1. Mg2Cd2Se3Te in Cm: DFT-PBEsol shear modulus (VRH average) 31.79 GPa, polycrystalline Young's modulus (Hill) 80.09 GPa, ν (Hill average) 0.260, longitudinal wave speed cL in a polycrystal 4.101 km/s, transverse acoustic velocity vT in polycrystalline form 2.337 km/s, θD from the mean sound velocity 272.9 K
2. Al2WO6 in P-31m: DFT-PBEsol hole effective mass mh* harmonically averaged over directions 0.802 mₑ, shear modulus (VRH average) 172.3 GPa, polycrystalline Young's modulus (Hill) 422.3 GPa, second-order elastic constant C11 459.0 GPa, second-order elastic constant C12 143.6 GPa
3. CdPb3S3Se in R3m: DFT-PBEsol lowest optical-branch frequency at the BZ center (negative for an imaginary mode) 41.04 cm^-1
4. Na3LuCl6 in R3: PET-MAD-S 1.6+D3(BJ) (machine-learned potential) volume 24.8 A^3/atom